Computed values

MACE-MPA-0 (machine-learned potential) run on MnLi3Zn4 (P4/mmm) finished: VRH shear modulus G = 20.90 GPa, Young's modulus (Voigt–Reuss–Hill average) = 53.75 GPa, elastic modulus C11 = 79.84 GPa, elastic modulus C12 = 15.16 GPa, elastic modulus C13 = 38.11 GPa, elastic modulus C33 = 42.25 GPa
PBEsol run on triclinic Mg3ZnGa2P2N8 (P1, no. 1) finished: cell volume per atom = 10.9 A^3/atom
LDA run on tetragonal Co2PtPd (P4/mmm, no. 123), ferromagnetic (100) planes stacked antiferromagnetically finished: DOS near EF (about ±0.4 eV) = 1.669 states/eV per atom, largest local magnetic moment (spin contribution) = 1.649 μB
BEEF-vdW run on GeSnC (Imma) (remark: doubtful: it includes the strain energy of another functional's geometry) finished: energy relative to the I41md ordering = -196.1 meV per atom
r2SCAN run on rhombohedral Ba2RuAu (R3m, no. 160) finished: DOS near EF (about ±0.2 eV) = 0.691 states/eV per atom
mBJ run on tetragonal K2HgSiTe4 (I-42m, no. 121), +0.75% uniaxial strain parallel to [001] finished: electron band mass = 0.42 m0
r2SCAN run on orthorhombic Sn3SiO8 (C222, no. 21) (remark: doubtful) finished: hole effective mass (harmonic mean over directions) = 2.930 m0
MACE-MPA-0+D3(BJ) (machine-learned potential) run on tetragonal SnZrO3 (P4mm, no. 99), +1% uniaxial strain parallel to [110] finished: cell volume per atom = 15.0 A^3/atom
LDA run on tetragonal TaPd6Al (P4/mmm, no. 123), +2% uniaxial strain parallel to [001] finished: DOS near EF (about ±0.2 eV) = 0.123 states/eV per atom
r2SCAN run on monoclinic La3Au3Al4Ga2 (Cm, no. 8) finished: cell volume per atom = 22.5 A^3/atom
rev-vdW-DF2 run on hexagonal LaPd (P63/mmc, no. 194) finished: DOS near EF (about ±0.2 eV) = 0.690 states/eV per atom, mean carrier speed at the Fermi energy = 4.477 10⁵ m/s
PBEsol run on tetragonal AgCuZnGeTe4 (I-4, no. 82), +2% biaxial (001) strain at constant perpendicular cell length finished: DOS near EF (about ±0.2 eV) = 0.136 states/eV per atom, strain energy per atom = 7.339 meV per atom, mean biaxial stress (tension positive) = 2.052 GPa
PBEsol run on In7PAs4Sb2 (R3m) finished: lattice parameter a = 4.369 Å, cell length c = 75.07 Å, crystallographic density Dx = 5.533 g/cm³, mean nearest-neighbor separation = 2.650 Å
vdW-DF2 run on trigonal InAl2N2As (P3m1, no. 156) (remark: doubtful) finished: optical reflectance for 589 nm light = 32.04 %, index of refraction n for 589 nm light = 1.813
r2SCAN+rVV10 run on rhombohedral SrAlB2O6 (R-3, no. 148), 8 GPa finished: DOS near EF (about ±0.2 eV) = 0.765 states/eV per atom
PBEsol run on cubic SrCaY4O8 (F-43m, no. 216), ε_biax = -2.4% in the (001) plane finished: electron band mass = 0.57 m0